DFT results

PBE+D3(BJ) gives a sheet of 2H-WSSe [P63mc] (3 layers) a me* of 0.59 m_e.
PBEsol gives Cs3SrPb2Cl9 [P-3m1] a me* of 0.47 m_e.
PBE+D3(BJ) predicts that a sheet of BiSb3Se3Te3 [Cm] (2-layer stack) has a me* of 0.12 m_e.
r2SCAN+D3(BJ) gives Na2TaNbO6 [R3] a me* of 2.78 m_e.
PBEsol gives Cd2In3GaS8 [C2] a me* of 0.18 m_e.
LDA gives SnGeSi2O8 [C2] a me* of 0.54 m_e.
vdW-DF-cx predicts that a sheet of ScHO2 [Cmc2_1] (2-layer stack) (remark: doubtful) has a me* of 1.37 m_e.
rev-vdW-DF2 gives β-divanadium pentoxide [P2_1/m] (remark: doubtful) a me* of 1.02 m_e.